Calculated properties

compound & symmetry & functional & remark & result \\
\hline
CaCuAsO4 & Imma, #74 & r²SCAN with spin–orbit coupling & - & intrinsic carrier concentration at 900 K 1.9e+15 cm^-3 \\
HgCdTe2 & R3m, #160 & HSE06 with spin–orbit coupling & - & intrinsic carrier concentration at 300 K 2.9e+15 cm^-3; intrinsic carrier concentration at 600 K 2.1e+17 cm^-3; intrinsic carrier concentration at 900 K 1.2e+18 cm^-3 \\
Ag2HgSiO4 & Fmm2, #42 & HSE06 with spin–orbit coupling & - & intrinsic carrier concentration at 600 K 2.2e+15 cm^-3; intrinsic carrier concentration at 900 K 1.6e+17 cm^-3 \\
Ag2PbO2 & C2/c & r²SCAN with spin–orbit coupling & - & intrinsic carrier concentration at 900 K 1.4e+16 cm^-3 \\
Ag6SiO4(SeO4) & I4_1/amd, #141 & r²SCAN with spin–orbit coupling & The undoped crystal's own electrons and holes change the coefficient by 10 μV/K or more up to 10²⁰ per cm³ at 300 K, up to 10²⁰ at 600 K and up to 10²¹ at 900 K, and the second set's often at heavier doping and lower temperature too. Those values, of which some even have their sign reversed, hang on the gap, and on giving electrons and holes the same relaxation time. r2SCAN can close a real gap. HSE06 gives these bands a gap of 0.81 eV & intrinsic carrier concentration at 300 K 1.6e+19 cm^-3; intrinsic carrier concentration at 600 K 4.8e+19 cm^-3; intrinsic carrier concentration at 900 K 1e+20 cm^-3 \\
CaAgBi & P6_3/mmc, #194 & r²SCAN with spin–orbit coupling & The undoped crystal's own electrons and holes change the coefficient by 10 μV/K or more up to 10²⁰ per cm³ at 300 K, up to 10²⁰ at 600 K and up to 10²⁰ at 900 K, and the second set's often at heavier doping and lower temperature too. Those values, of which some even have their sign reversed, hang on the overlap, and on giving electrons and holes the same relaxation time. r2SCAN can close a real gap. HSE06 gives these bands no gap & intrinsic carrier concentration at 300 K 1.6e+20 cm^-3; intrinsic carrier concentration at 600 K 1.8e+20 cm^-3; intrinsic carrier concentration at 900 K 2.1e+20 cm^-3 \\
CuScZrSe4 & Imma & HSE06 with spin–orbit coupling & - & intrinsic carrier concentration at 300 K 1.3e+16 cm^-3; intrinsic carrier concentration at 600 K 8.9e+17 cm^-3; intrinsic carrier concentration at 900 K 5.2e+18 cm^-3 \\
rutile PtO2 & P42/mnm & HSE06 with spin–orbit coupling & - & intrinsic carrier concentration at 600 K 3.3e+16 cm^-3; intrinsic carrier concentration at 900 K 7.8e+17 cm^-3 \\
NaNbN2 & R-3m, #166 & r²SCAN with spin–orbit coupling & - & intrinsic carrier concentration at 600 K 4.3e+14 cm^-3; intrinsic carrier concentration at 900 K 7e+16 cm^-3 \\
NaMgSb & P4/nmm, #129 & r²SCAN with spin–orbit coupling & - & intrinsic carrier concentration at 600 K 2.3e+14 cm^-3; intrinsic carrier concentration at 900 K 3.6e+16 cm^-3 \\
CuAl3P2Se2 & P-4m2, #115 & HSE06 with spin–orbit coupling & - & intrinsic carrier concentration at 900 K 1.4e+15 cm^-3 \\
YMoN3 & Ama2, #40 & r²SCAN with spin–orbit coupling & The undoped crystal's own electrons and holes change the coefficient by 10 μV/K or more up to 10¹⁸ per cm³ at 900 K, and the second set's often at heavier doping and lower temperature too. Those values hang on the gap, and on giving electrons and holes the same relaxation time. r2SCAN usually makes a gap too narrow. HSE06 gives these bands a gap of 1.98 eV & intrinsic carrier concentration at 600 K 1.3e+15 cm^-3; intrinsic carrier concentration at 900 K 1.4e+17 cm^-3 \\
ScCu4In & F-43m, #216 & HSE06 with spin–orbit coupling & - & intrinsic carrier concentration at 300 K 1.5e+20 cm^-3; intrinsic carrier concentration at 600 K 1.9e+20 cm^-3; intrinsic carrier concentration at 900 K 2.5e+20 cm^-3 \\
Cu2ZnGeTe3S & Cm, #8 & HSE06 with spin–orbit coupling & - & intrinsic carrier concentration at 300 K 1.7e+15 cm^-3; intrinsic carrier concentration at 600 K 3e+17 cm^-3; intrinsic carrier concentration at 900 K 2.5e+18 cm^-3 \\
Zr3Ni2Pd2Sb4 & Pm, #6 & r²SCAN with spin–orbit coupling & The undoped crystal's own electrons and holes change the coefficient by 10 μV/K or more up to 10²¹ per cm³ at 300 K, up to 10²¹ at 600 K and up to 10²¹ at 900 K, and the second set's often at heavier doping and lower temperature too. Those values, of which some even have their sign reversed, hang on the overlap, and on giving electrons and holes the same relaxation time. HSE06 gives these bands no gap & intrinsic carrier concentration at 300 K 6.3e+20 cm^-3; intrinsic carrier concentration at 600 K 7.6e+20 cm^-3; intrinsic carrier concentration at 900 K 9.7e+20 cm^-3 \\
Ba4VN4 & P-1, #2 & HSE06 with spin–orbit coupling & - & intrinsic carrier concentration at 300 K 5e+16 cm^-3; intrinsic carrier concentration at 600 K 5.7e+18 cm^-3; intrinsic carrier concentration at 900 K 3.7e+19 cm^-3 \\